First-principles data

Crystal, Space group, System, Functional, Result
HfV3Co4Si4, "Pm, no. 6", -, r²SCAN, density of states within about 0.4 eV of the Fermi level 0.679 states/eV per atom; energy of mixing from HfCoSi and VCoSi in the Pnma structure 18.36 meV/atom
CoNb3S6, "P6_322, no. 182", -, r²SCAN, density of states within about 0.4 eV of the Fermi level 0.418 states/eV per atom
Ba2LaO3, "C2/m, no. 12", -, HSE06, density of states within about 0.4 eV of the Fermi level 0.221 states/eV per atom
NaReF6, "Fm-3m, no. 225", "Mo(Re) center, 1 of 4 replaced", PBEsol, density of states within about 0.4 eV of the Fermi level 0.525 states/eV per atom; spin polarisation near the Fermi level 96.23 %; net spin moment of the cell 7 μB; largest spin moment on one atom 1.098 μB